A vanadium-on-Ga substitution in luzonite Ga₀.₇₅Al₀.₂₅As (P4̄3m, no. 215) (ordered phase of the alloy) was studied in r²SCAN, where its vanadium Bader net charge at a total defect charge of 0 equals 1.24 e and its vanadium Bader net charge at a total defect charge of -1 equals 1.11 e.